First-principles data

| Formula | Space group | System | Method | Remark | Result |
|---|---|---|---|---|---|
| CaLaPd4Ge4 | C2/m | uniaxially strained by +3% along [010], zero transverse strain | GGA-PBEsol | - | electronic DOS in a window of about ±0.2 eV centered on the Fermi energy 0.533 states/eV per atom; strain energy E_s 7.846 meV atom⁻¹; applied uniaxial stress (σ > 0 for tension) 4.677 GPa |
| Ga2AlN3 | P6_3mc | +1.12% [0001]/[11-20] shear strain | PBE+D4 | - | harmonic mean of the directional hole effective masses 0.567 m₀ |
| AgInSb2 | P-6m2 | - | r²SCAN | - | mean atomic volume 26.5 Å³ per atom |
| Ga2S2Te | I4_1md | - | PBE0@PBE | - | calculated E_g^dir 3.636 eV |
| TaNb6N7 | P-6m2 | +1.2% biaxial strain in the (0001) plane | GGA-PBE | - | mean atomic volume 11.2 Å³ per atom |
| NbWAs2P2 | Cm | +1.5% uniaxial strain along [001] | GGA-PBEsol | - | mean atomic volume 16.3 Å³ per atom |
| Mo2Nb2CN3 | P3m1 | constrained to the Mo2Ru2CN3 lattice | TPSS | - | electronic DOS in a window of about ±0.2 eV centered on the Fermi energy 0.321 states/eV per atom |
| Sc2In3BN6 | Cm | - | revPBE | doubtful: it includes the strain energy of another functional's geometry | formation enthalpy -0.33 eV atom⁻¹ |
| VTaTiC3 | P3m1 | - | GGA-PBEsol | - | volumetric mass density 8.828 g/cc; mean nearest-neighbour distance 2.133 Å; lattice constant a 3.049 Å; unit cell dimension c 7.381 Å; avg. NN distance at the Ti site (6 neighbors) 2.153 Å |
| TlAlF4 (thallium tetrafluoroaluminate) | I4/mcm | (110)-plane biaxial strain: +1.5%, cell clamped out of plane | GGA-PBE | - | electron effective mass m* 0.54 m₀ |
| Lu2Bi2AsCl | P3m1 | - | PBE+D3(BJ) | - | formation enthalpy -0.65 eV atom⁻¹ |
| BaAgTeF | P4/nmm | - | HSE03 | - | calculated energy gap 2.45 eV |